Calculated properties

1. OH-terminated amorphous SiO2 (4.1 OH nm⁻²), reaction OH* + iPrOH → OiPr* + H2O (iPrOH = isopropanol), cell footprint 1.45 nm²: r2SCAN+rVV10 (remark: one patch of a glass that a learned potential made; the slab has a lower form) qB(reacting Si, TS) from Bader charge analysis 3.34 e